| formula | method | remark | result |
|---|---|---|---|
| PbPt/a-HfO2 gate stack | r2SCAN with HSE06 band edges | a learned potential made the glass; doubtful | φBp 3.643 eV |
| crystalline W3NbC4/a-Al2O3 gate stack | r2SCAN with HSE06 band edges | a learned potential made the glass; doubtful | φBp 4.366 eV |
| crystalline W3Hf on amorphous ZrO2 with 7 O/nm² between them | r2SCAN with HSE06 band edges | a learned potential made the glass; doubtful | φBp 3.854 eV |
| largely disordered AlZr/a-HfO2 gate stack, with 7 interfacial O atoms per nm² | r2SCAN with HSE06 band edges | a learned potential made the glass; doubtful | φBp 4.485 eV |
| crystalline Mo3Ir/a-Al2O3 gate stack, with 7 interfacial O atoms per nm² | r2SCAN with HSE06 band edges | a learned potential made the glass; doubtful | φBp 3.293 eV |
| largely disordered PtY/a-ZrO2 gate stack | r2SCAN with HSE06 band edges | a learned potential made the glass; doubtful | φBp 4.32 eV |
| amorphous Ga0.8Zr0.2O1.6 on 4H-SiC | r2SCAN with hybrid band edges | a learned potential made the glass | valence-band offset ΔEv (barrier for holes) 2.303 eV |
| largely disordered Cr3Tl on amorphous HfO2 with 7 O/nm² between them | r2SCAN with HSE06 band edges | a learned potential made the glass; doubtful | φBp 3.555 eV |
| Ba3Be on amorphous Al2O3 | r2SCAN with HSE06 band edges | a learned potential made the glass; doubtful | φBp 5.089 eV |
| crystalline Al/a-Al2O3 gate stack | r2SCAN with HSE06 band edges | a learned potential made the glass; doubtful | φBp 5.024 eV |
| 4H-SiC/a-Y0.7Hf0.3O1.65 interface | r2SCAN with hybrid band edges | a learned potential made the glass | valence-band offset ΔEv (barrier for holes) 2.538 eV |
| Sb/a-ZrO2 gate stack | r2SCAN with HSE06 band edges | a learned potential made the glass; doubtful | φBp 3.335 eV |
| Hf3Ca on amorphous SiO2 | r2SCAN with HSE06 band edges | a learned potential made the glass; doubtful | φBp 6.208 eV |
| GaN/a-Sr2Y2O5 interface | r2SCAN with hybrid band edges | a learned potential made the glass | valence-band offset ΔEv (barrier for holes) 0.497 eV |
| amorphous Ga0.7In0.3O1.09N0.27 on GaN | r2SCAN with hybrid band edges | a learned potential made the glass | valence-band offset ΔEv (barrier for holes) 0.243 eV |
| Tc/a-HfO2 gate stack | r2SCAN with HSE06 band edges | a learned potential made the glass; doubtful | φBp 3.826 eV |
| crystalline HfWN2/a-Al2O3 gate stack | r2SCAN with HSE06 band edges | a learned potential made the glass; doubtful | φBp 3.777 eV |
| Mo3Ta/a-Al2O3 gate stack | r2SCAN with HSE06 band edges | a learned potential made the glass; doubtful | φBp 4.42 eV |
| crystalline V3Pt/a-ZrO2 gate stack, with 7 interfacial O atoms per nm² | r2SCAN with HSE06 band edges | a learned potential made the glass; doubtful | φBp 3.535 eV |
| largely disordered NiPb/a-ZrO2 gate stack | r2SCAN with HSE06 band edges | a learned potential made the glass; doubtful | φBp 3.914 eV |
| Nb3Hf/a-HfO2 gate stack | r2SCAN with HSE06 band edges | a learned potential made the glass; doubtful | φBp 4.17 eV |
| Ga3La on amorphous Al2O3 | r2SCAN with HSE06 band edges | a learned potential made the glass; doubtful | φBp 4.987 eV |
| amorphous Zn0.9Al0.1O1.05 on 4H-SiC | r2SCAN with hybrid band edges | a learned potential made the glass | valence-band offset ΔEv (barrier for holes) 1.939 eV |
| Co3Mg on amorphous HfSiO4 | r2SCAN with HSE06 band edges | a learned potential made the glass; doubtful | φBp 4.935 eV |
| GaN/a-HfSnO4 interface | r2SCAN with hybrid band edges | a learned potential made the glass | valence-band offset ΔEv (barrier for holes) 1.096 eV |
| crystalline Pt/a-HfO2 gate stack, with 7 interfacial O atoms per nm² | r2SCAN with HSE06 band edges | a learned potential made the glass; doubtful | φBp 1.503 eV |
| La on amorphous SiO2 | r2SCAN with HSE06 band edges | a learned potential made the glass; doubtful | φBp 6.014 eV |
| Sn3Ti/a-ZrO2 gate stack | r2SCAN with HSE06 band edges | a learned potential made the glass; doubtful | φBp 3.833 eV |
| crystalline Mo3TaN4 on amorphous ZrO2 | r2SCAN with HSE06 band edges | a learned potential made the glass; doubtful | φBp 4.126 eV |
| Co/a-HfO2 gate stack | r2SCAN with HSE06 band edges | a learned potential made the glass; doubtful | φBp 3.575 eV |
| largely disordered PbTa/a-HfO2 gate stack, with 2 interfacial O atoms per nm² | r2SCAN with HSE06 band edges | a learned potential made the glass; doubtful | φBp 3.755 eV |
| 1L-BiOCl/1T-TaSe2 interface | r2SCAN+rVV10 with HSE06 band edges | this method failed a lab check: a barrier's change between two contacts, against spectra | φBp 3.049 eV |